Computed values

## a-In–Ga–Zn–O with cation ratio In:Ga:Zn = 2:1:1, O atom (bonded to 4 In; 3.73 Å from the defect) at an O vacancy (charge 0; the missing O was bonded to 3 In and 1 Ga; nearest metals In at 1.8 Å, Ga at 1.9 Å, In at 2.6 Å, In at 3.4 Å and In at 3.6 Å)
DFT-r2SCAN results
remark: not checked against measurements; a learned potential made the glass; with the core hole its sign may differ
O 1s binding energy shift in the initial-state approximation, relative to the O mean in the pristine film: -0.03 eV
initial-state O 1s core-level binding energy shift relative to the same atom in the defect-free structure: -0.02 eV

## m-HfO2, N_O-In_Hf, charge +4, at a 3-fold site of O, C1 symmetry, local vibrational mode: the highest of 3, mainly a stretch of O-N
HSE06 at r2SCAN's lattice results
remark: its lab check passed, but had no case like this; the structure may be metastable in r2SCAN
ν_harm: 1473 1/cm

## RhCl(CO)2(ads) → Rh(CO)2(ads) + Cl(ads) on Rh(111) at an O precoverage of 9.9 nm⁻², 1.01 nm² surface supercell
r2SCAN+rVV10//rev-vdW-DF2 results
remark: this method puts whole depositions too far uphill; the layer rearranges into a higher form than its reference, and a lower one may exist; the search may have missed a lower arrangement of the layer; the slab's lower magnetic state isn't used
ΔE_rxn (species adsorbed separately): 0.54 eV

## interstitial H in a-InGaZnO4 at a reduced density of 5.24 g/cm³, structure 4, 168 atoms per cell
HSE06 (relaxed in HSE06) results
remark: a learned potential made the glass; the activation energy is too high, to judge by measurements
E_m (long-range, from the deepest site), q = +1: 1.34 eV